Computed values

In(N2H5)(OH)(H2O)4³⁺ (aq), octahedral, singlet, ligand bound by 1 amine N, protonated at amine N; ligand, in any protonation state: hydrazine by B3LYP-D4/C-PCM with no outer waters => In–N(amine) distance 2.369 angstrom, In–O(hydroxo) bond length 2.075 angstrom, d_min(In–OH2) 2.213 angstrom, largest In–Ow bond distance 2.234 angstrom